Computed values

crystal  symmetry  case  method  remark  result
cubic SnBa$_{3}$N  #221  substitutional indium impurity at the tin site (In$_{Sn}$), 1 in 8  PBEsol  -  density of states N(E) averaged over approximately E$_{F}$ ± 0.4 eV 1.078 states/eV per atom
rhombohedral GaZr$_{2}$C  #160  (11$\bar{2}$0) slab, 8.2 Å film  HISS  -  calculated band-gap energy 0.00 eV
trigonal B$_{4}$P$_{3}$As  #156  (11$\bar{2}$0) slab, 4.8 Å film  HSE06  -  calculated smallest direct gap 1.190 eV
orthorhombic Cu$_{11}$NiPt$_{4}$  #69  neutral missing copper atom (v$_{Cu}$) (site 3 of 5), 32-atom cell  HSE06  -  density of states N(E) averaged over approximately E$_{F}$ ± 0.4 eV 0.349 states/eV per atom
monoclinic PdSr$_{2}$Ge$_{2}$  #12  -  SevenNet-l3i5 (machine-learned potential)  -  bulk modulus B$_{0}$ 41 GPa
hexagonal Co$_{3}$Ti$_{2}$Si  #194  (10$\bar{1}$0) slab, 8.3 Å film  PBEsol  -  surface formation energy 2.96 J/m2
tetragonal Nb$_{5}$Te$_{4}$  #87  substitutional tin impurity at the niobium site (Sn$_{Nb}$) (12-fold site), 1 in 15  r2SCAN  -  ΔE$_{sub}$ 1.25 eV
tetragonal Ta$_{4}$Mg$_{5}$  #139  -  r2SCAN  -  bulk modulus B$_{0}$ 83 GPa
hexagonal GaCr$_{2}$N  #194  substitutional aluminum impurity at the chromium site (Al$_{Cr}$), 1 in 16  PBEsol  doubtful: the cells may be in different spin or electronic states, so their differences needn't come from the stated change  density of states N(E) averaged over approximately E$_{F}$ ± 0.4 eV 0.778 states/eV per atom; spin polarization around the Fermi energy 5.50 %; net spin magnetic moment per cell 9.214 Bohr magnetons; largest on-site spin moment 1.346 Bohr magnetons
monoclinic Nb$_{2}$SnBaO$_{8}$  #12  (100) slab, 13.5 Å film  HSE03  -  calculated smallest direct gap 2.784 eV
CuBiSF2  Cmcm  (100) surface, 7.7 Å film  HSEsol  doubtful: it includes the strain energy of another functional's geometry  surface formation energy 0.24 J/m2
cubic NiGdSb  #216  -  r2SCAN  -  largest on-site spin moment 6.830 Bohr magnetons
InSc$_{2}$S  -  (11$\bar{2}$0)-cut slab, about 9 Å thick (on the ordered crystal's own axes), with O for the outermost S  r2SCAN  -  density of states N(E) averaged over approximately E$_{F}$ ± 0.2 eV 0.635 states/eV per atom
monoclinic Ga$_{9}$La$_{3}$Mg$_{2}$  #12  neutral interstitial magnesium (Mg$_{i}$), 28-atom cell, from the pure elements  r²SCAN+SOC  doubtful: it includes the strain energy of another functional's geometry  formation energy 0.28 eV
monoclinic Pb$_{2}$Cd$_{3}$BaSr$_{2}$Te$_{8}$  #12  -  HSE06  doubtful: it includes the strain energy of another functional's geometry  mixing enthalpy with respect to P2/m SrBa$_{2}$PbTe$_{4}$ and P2/m SrCd$_{2}$PbTe$_{4}$ 36.34 meV atom⁻¹
monoclinic NiPSe$_{3}$ (nickel phosphorus triselenide)  #12  free-standing 2D crystal, 1 layer  HSE06  not the ground state  largest on-site spin moment 1.463 Bohr magnetons